Calculated properties

LDA on r2SCAN+rVV10 geometries predicts that a free-standing (001) film of 6 cation layers cut from polar orthorhombic (Pca21) Hf0.5Zr0.5O2 (polar axis c, Hf and Zr in alternate planes, 1×2 cell, with 2 × (OH⁻ added on the positive face and H⁺ added on the negative face), doped with 2 In for Hf and 1 O vacancy per 53 Å² cell, dopants in the outermost cation layer at the polarization's negative face) (remark: not checked against measurements; includes a lasting rearrangement of the host) has an In incorporation energy per In (bixbyite In2O3 in, monoclinic HfO2 out) of -0.348 eV per In.
LDA on r2SCAN+rVV10 geometries predicts that a wurtzite GaN (10-10) slab model (space group P63mc, 6 cation layers, no substrate) (p(2×1), clean surfaces, 1 In on Ga sites per 33 Å², dopants in the top cation layer) (remark: not checked against measurements) has a solution energy (taking up wurtzite InN and giving off wurtzite GaN) of 0.065 eV per In and a change in vacuum-level offset upon doping (face nearer the dopants minus far face) of -0.44 eV.
PBEsol on r2SCAN+rVV10 geometries gives a substrate-free (100) film of beta-Ga2O3 (C2/m) made up of 6 cationic layers (Miller-indexed on a 12.2 × 3.0 × 5.8 Å cell, 2×1 surface supercell, no adsorbates, 1 In replacing Ga per 35 Å² cell in the outermost cation layer) (remark: not checked against measurements) a solution energy (taking up bixbyite In2O3 and giving off β-Ga2O3) of -0.031 eV per In and a change in vacuum-level offset upon doping (face nearer the dopants minus far face) of -0.26 eV.